Computed values

Formula; Symmetry; System; Method; Remark; Result
α-cristobalite SiO2(101) with 4.9 single silanols per nm²; -; "band of the skeletal bend at C bonded to O and Ru (mixed with the skeletal bend at Ru bonded to six C and O; bend of OH bonded to Ru and Si; the 3rd highest in wavenumber of 3 such; one mode per cell) at the reacting site after the step Ru(chd)(CO)3 → Ru(chd)(CO)2* + CO (chd = 1,3-cyclohexadiene), 1.6 nm² cell"; r2SCAN+rVV10; "such values missed their lab check in r2SCAN+rVV10; the product may have lower forms; less sure, as it couples to atoms that were held"; "ω_harm 446 cm-1; harmonic frequency ω of the deuterated analog (D for H) 435 cm-1"
3C-SiC; F-43m; C-on-Si antisite complexed with B incorporated on the Si sublattice, 3C polytype, charge 0, Cs symmetry, local vibrational mode: the 2nd highest of 6, mostly of atoms other than the defect's C and B, in a phonon gap; r²SCAN; its lab check passed, but had no case like this; "harmonic vibrational wavenumber 706 cm-1; harmonic local-mode frequency with boron-10 substituted for the defect's boron-11 atom 708 cm-1; harmonic LVM frequency ω with ¹³C instead of ¹²C at one C neighbor 1.65 Å from the defect B atom 692 cm-1"
Si(100)-(2×1)-H phase with all dimers doubly occupied as H–Si–Si–H; -; "band of the O-C stretch of CH3 bonded to O (mixed with the rock of CH3 bonded to O; one mode per cell) at the reacting site after the step Si-H* + Hf(MeCp)2Me(OMe) → Si-Hf(MeCp)2(OMe)* + CH4, 1.2 nm² supercell"; rev-vdW-DF2; the product may have lower forms; ω_harm 1130 cm-1
bare (0001)-oriented Ru; -; "band of the C-H stretch of CH3 bonded to N (the 5th highest in wavenumber of 7 such; 2 modes per cell) at the reacting site after the step Ta(NMe2)5 → Ta(NMe2)4* + NMe2*, 1.0 nm² supercell"; r2SCAN+rVV10; "such values missed their lab check in r2SCAN+rVV10; the product may have lower forms"; "mean harmonic wavenumber weighted by IR intensity 2897 cm-1; 0→1 transition wavenumber (Morse oscillator estimate) 2774 cm-1; harmonic frequency ω of the deuterated analog (D for H) 2090 cm-1"
bare (110)-oriented Mo; -; band of the C-O stretch of O bonded to C and Mo (one mode per cell) at the reacting site after the step W(CO)6 → W(CO)5* + CO*, 1.1 nm² supercell; r2SCAN+rVV10; "such values missed their lab check in r2SCAN+rVV10; the product may have lower forms"; ω_harm 1277 cm-1
alpha-GaN; -; Be in an interstitial position complexed with B incorporated on the Ga sublattice, charge +2, Cs symmetry, local vibrational mode: the 9th highest of 13, in a phonon gap; r²SCAN; its lab check passed, but had no case like this; "harmonic vibrational wavenumber 428 cm-1; harmonic local-mode frequency with boron-10 substituted for the defect's boron-11 atom 428 cm-1; mode wavenumber in the harmonic approximation (one N 1.64 Å from the defect's Be labelled as ¹⁵N rather than ¹⁴N) 423 cm-1"
amorphous Si3N4 with 4.3 NH2 and 4.3 NH per nm²; -; "band of the antisymmetric Si-N stretch of N bonded to Hf and three Si (the lower in wavenumber of 2 such; one mode per cell) at the reacting site after the step N-H* + HfCl4 → N-HfCl3* + HCl, 1.2 nm² cell"; rev-vdW-DF2; "such values missed their lab check in r2SCAN+rVV10; one small patch, and a learned potential made the glass; the product may have lower forms"; ω_harm 798 cm-1
a-InGaZnO4 (6.9 OH/nm²); -; band of the O-H stretch of weakly hydrogen-bonded OH bonded to two Zn (one mode per cell) at the reacting site after the step O-H* + HfCl4 → O-HfCl3* + HCl, 1.2 nm² supercell; rev-vdW-DF2; "such values missed their lab check in r2SCAN+rVV10; one small patch, and a learned potential made the glass; the product may have lower forms"; ω_harm 3569 cm-1
hydroxylated monoclinic HfO2(-111), with 2.3 terminal OH and 2.3 bridging OH per nm²; -; "band of the Hf-O stretch of O bonded to two Hf and Ru (mixed with the antisymmetric Hf-O stretch of O bonded to three Hf and Ru; Ru-O stretch of O bonded to two Hf and Ru; the higher in wavenumber of 2 such; one mode per cell) at the reacting site after the step O-H* + RuCp2 → O-Ru(C5H5)* + CpH, 1.3 nm² cell"; r2SCAN+rVV10; "such values missed their lab check in r2SCAN+rVV10; the product may have lower forms; less sure, as it couples to atoms that were held"; "ω_harm 578 cm-1; harmonic frequency ω of the deuterated analog (D for H) 578 cm-1"
hydroxylated α-Al2O3(0001) with a bridging OH density of 15.3 nm⁻²; -; "band of the Mo-F stretch of F bonded to Mo (the higher in wavenumber of 2 such; one mode per cell) at the reacting site before the step O-H* + O-MoF5* → (O)2MoF4* + HF (earlier: MoF6 binds at O-H and loses F as HF), 1.4 nm² supercell"; r2SCAN+rVV10; such values missed their lab check in r2SCAN+rVV10; ω_harm 675 cm-1
zinc blende GaAs; -; Si incorporated on the Ga sublattice complexed with N incorporated on the As sublattice, charge -1, Cs symmetry, local vibrational mode: the 2nd highest of 5; HSE06 at r2SCAN's lattice; -; harmonic wavenumber for a supercell of 64 lattice sites with single-k-point sampling 560 cm-1
hydroxylated monoclinic ZrO2(001), with 7.5 bridging OH per nm²; -; "band of the Si-O stretch of O bonded to Si and two Zr (mixed with the skeletal bend at Si bonded to three C and O; one mode per cell) at the reacting site after the step O-H* + SiMe3(NMe2) → O-SiMe3* + HNMe2, 1.1 nm² cell"; r2SCAN+rVV10; "such values missed their lab check in r2SCAN+rVV10; the product may have lower forms"; "ω_harm 892 cm-1; harmonic frequency ω of the deuterated analog (D for H) 877 cm-1"